Simulation summary

Compound & Case & Functional & Remark & Quadrupole coupling C_Q of ¹¹⁵In [MHz] \\
\hline
amorphous InGaZnO4 of low density (5.24 g/cm³) & In atom (bonded to 5 O at 2.05 to 2.38 Å), defect-free, quenched sample 8 & HSE06 on r²SCAN geometries & such values missed their lab check, which had only other elements; a learned potential made the glass & 151 \\